DFT results

the gas-phase reaction TeHBr → TeH + Br by a collision-limit estimate on CCSD(T)//PBE0-D3(BJ) (remark: not checked against measurements; spin-orbit coupling is treated only roughly) -> log10 of the upper limit to the high-pressure-limit rate constant (s⁻¹) at 200 °C -6.5, log10 of the upper limit to the high-pressure-limit rate constant (s⁻¹) at 300 °C -2.7, log10 of the upper limit to the high-pressure-limit rate constant (s⁻¹) at 400 °C -0.1
the gas-phase reaction InMe2(NHtBu) → InMe2 + NHtBu by a collision-limit estimate on ωB97M(2)//PBE0-D3(BJ) (remark: not checked against measurements) -> log10 of the upper limit to the high-pressure-limit rate constant (s⁻¹) at 200 °C -13.5, log10 of the upper limit to the high-pressure-limit rate constant (s⁻¹) at 300 °C -7.6, log10 of the upper limit to the high-pressure-limit rate constant (s⁻¹) at 400 °C -3.5
gas-phase reaction Co(CO)2(NO)(PEt3) → Co(CO)2(NO) + PEt3 by a collision-limit estimate on PBE0-D3(BJ) (remark: not checked against measurements; the functionals disagree widely) -> log10 of the upper limit to the high-pressure-limit rate constant (s⁻¹) at 200 °C -0.5, log10 of the upper limit to the high-pressure-limit rate constant (s⁻¹) at 300 °C 3.2, log10 of the upper limit to the high-pressure-limit rate constant (s⁻¹) at 400 °C 5.7
gas-phase reaction Fe(chd)(CO)3 → Fe(CO)3 + chd, chd: 1,3-cyclohexadiene by a collision-limit estimate on PBE0-D3(BJ) (remark: not checked against measurements) -> log10 of the upper limit to the high-pressure-limit rate constant (s⁻¹) at 200 °C -3.5, log10 of the upper limit to the high-pressure-limit rate constant (s⁻¹) at 300 °C 0.8, log10 of the upper limit to the high-pressure-limit rate constant (s⁻¹) at 400 °C 3.9
gas-phase reaction InCl(NH2)2 → InCl(NH2) + NH2 by a collision-limit estimate on r2SCAN-D4//PBE0-D3(BJ) (remark: not checked against measurements) -> log10 of the upper limit to the high-pressure-limit rate constant (s⁻¹) at 200 °C -11.2, log10 of the upper limit to the high-pressure-limit rate constant (s⁻¹) at 300 °C -6.0, log10 of the upper limit to the high-pressure-limit rate constant (s⁻¹) at 400 °C -2.4
gas-phase reaction SiH3(OPh) → SiH3 + OPh by a collision-limit estimate on r2SCAN-D4//PBE0-D3(BJ) (remark: not checked against measurements) -> log10 of the upper limit to the high-pressure-limit rate constant (s⁻¹) at 200 °C -20.7, log10 of the upper limit to the high-pressure-limit rate constant (s⁻¹) at 300 °C -13.8, log10 of the upper limit to the high-pressure-limit rate constant (s⁻¹) at 400 °C -9.0
gas-phase reaction TiCl3(OSiMe3) → TiCl3 + OSiMe3 by a collision-limit estimate on CCSD(T)//PBE0-D3(BJ) (remark: not checked against measurements) -> log10 of the upper limit to the high-pressure-limit rate constant (s⁻¹) at 200 °C -34.9, log10 of the upper limit to the high-pressure-limit rate constant (s⁻¹) at 300 °C -25.6, log10 of the upper limit to the high-pressure-limit rate constant (s⁻¹) at 400 °C -19.0
gas-phase reaction AlMe3 → AlMe2 + Me by a collision-limit estimate on ωB97M-V//PBE0-D3(BJ) (remark: not checked against measurements) -> log10 of the upper limit to the high-pressure-limit rate constant (s⁻¹) at 200 °C -21.3, log10 of the upper limit to the high-pressure-limit rate constant (s⁻¹) at 300 °C -14.4, log10 of the upper limit to the high-pressure-limit rate constant (s⁻¹) at 400 °C -9.6
gas-phase reaction Sc(Me-amd)3 → Sc(Me-amd)2 + Me-amd, Me-amd: N,N'-dimethylacetamidinato by a collision-limit estimate on ωB97M-V//PBE0-D3(BJ) (remark: not checked against measurements) -> log10 of the upper limit to the high-pressure-limit rate constant (s⁻¹) at 200 °C -29.5, log10 of the upper limit to the high-pressure-limit rate constant (s⁻¹) at 300 °C -20.7, log10 of the upper limit to the high-pressure-limit rate constant (s⁻¹) at 400 °C -14.6
gas-phase reaction Ti(nBu)(NMe2)3 → Ti(NMe2)3 + nBu by a collision-limit estimate on CCSD(T)//PBE0-D3(BJ) (remark: not checked against measurements) -> log10 of the upper limit to the high-pressure-limit rate constant (s⁻¹) at 200 °C -9.7, log10 of the upper limit to the high-pressure-limit rate constant (s⁻¹) at 300 °C -4.4, log10 of the upper limit to the high-pressure-limit rate constant (s⁻¹) at 400 °C -0.7
the gas-phase reaction W(CO)5(NCMe) → W(CO)5 + MeCN, NCMe: acetonitrile by a collision-limit estimate on ωB97M(2)//PBE0-D3(BJ) (remark: not checked against measurements) -> log10 of the upper limit to the high-pressure-limit rate constant (s⁻¹) at 200 °C 1.5, log10 of the upper limit to the high-pressure-limit rate constant (s⁻¹) at 300 °C 4.5, log10 of the upper limit to the high-pressure-limit rate constant (s⁻¹) at 400 °C 6.5
the gas-phase reaction PtMe2(tmeda) → PtMe2 + tmeda, tmeda: tetramethylethylenediamine by a collision-limit estimate on PBE0-D3(BJ) (remark: not checked against measurements) -> log10 of the upper limit to the high-pressure-limit rate constant (s⁻¹) at 200 °C -1.9, log10 of the upper limit to the high-pressure-limit rate constant (s⁻¹) at 300 °C 1.9, log10 of the upper limit to the high-pressure-limit rate constant (s⁻¹) at 400 °C 4.6